Task: estimate the PBEsol+DMFT result for Nb1 Sn1 Zr1 [No. 139].
Answer: highest long-lived on-site d-electron moment in the paramagnetic (PM) phase 0.121 μ_B, largest instantaneous d-electron local moment 1.729 μ_B and quasiparticle mass enhancement 1/Z 1.063

Task: estimate the rVV10 result for Bi2 Ge1 S5 Sn1 [No. 160] (remark: without LO-TO splitting).
Answer: highest-frequency Γ mode without LO–TO splitting 257 1/cm

Q: What does SG4 give for Al5 Sn1 [No. 65]?
A: The atomic volume is 17.9 Å^3/atom.

Task: estimate the PBEsol result for ScAgCuIn [F-43m] (-1% biaxial strain in the (001) plane).
Answer: atomic volume 17.2 Å^3/atom

Q: What does PBEsol give for Ag1 Cu2 Fr1 Te2 [No. 12]?
A: The bulk elastic modulus is 16 GPa.

Q: What does r2SCAN+rVV10 give for HfPt2S4Se2 [P-3m1] (on the lattice of HfSn2S4Se2)?
A: The ⟨dNN⟩ is 2.497 Å and the mean distance d_avg of the 6 nearest atoms from the Pt site is 2.473 Å.

Task: estimate the r2SCAN+rVV10 result for S1 Se1 Te4 Zr3 [No. 156] (-2% (0001) biaxial strain).
Answer: density of states N(E) averaged over approximately EF ± 0.2 eV 0.204 states/eV per atom, strain energy 6.644 meV/atom and average in-plane normal stress (+ tensile, − compressive) -1.974 GPa

Task: estimate the r2SCAN result for Ga1 Pt1 Zr1 [No. 194] (uniaxial strain ∥ [11-20]: +0.75%).
Answer: atomic volume 17.2 Å^3/atom

Task: estimate the r2SCAN result for F6 Pb1 Sr1 [No. 148].
Answer: lowest Γ-point phonon frequency excluding acoustic modes (imaginary reported as negative) 69.19 1/cm, mean electronic dielectric constant ε∞ 2.035, polarization-averaged long-wavelength refractive index 1.427 and double refraction (ne − no) 0.012

Task: estimate the optB88-vdW result for ReWSe3Te [P3m1].
Answer: density of states N(E) averaged over approximately EF ± 0.2 eV 0.497 states/eV per atom

In the lab, unstrained Bi2Te3 (R-3m) shows a smallest direct gap of 0.18 eV.
Q: What does HISS give for rhombohedral Bi2Te3 (uniaxial strain ∥ [1-100]: -2.4%)?
A: The calculated Eg^dir is 0.994 eV.

Q: What does mBJ give for In1 Li1 O2 [No. 160] (remark: doubtful)?
A: The direction-averaged hole mass mh (harmonic mean) is 2.173 m_0.